Calculated properties

zinc-blende MnN in F-43m, double counting: following, bands: pbesol, kelvin: 600 | PBEsol+DMFT at 600 K, paramagnetic | gap in the paramagnetic DMFT spectral function: 0.0 eV | ratio of the DMFT effective mass to the band mass: 2.35 | DMFT Sommerfeld coefficient per mole of formula units: 7.9 mJ/(mol K²) | largest long-lived local moment along one axis in paramagnetic DMFT: 1.06 μ_B | maximum DMFT instantaneous local moment √⟨m_z²⟩: 2.21 μ_B
O2 Ti1 in #164 | r²SCAN+U | ΔEf: -3.13 eV/atom [measured: O2 Ti1 (rutile, P42/mnm): formation enthalpy -944 kJ/mol (298.15 K)]
Cs2Pt in P63/mmc, no spin | r2SCAN | crystal density: 6.71 g/cm3 | cohesive energy of the solid: 2.43 eV/atom
Al1 N1 Sn1 in #156 | r²SCAN+rVV10 | ΔEf: -1.00 eV/atom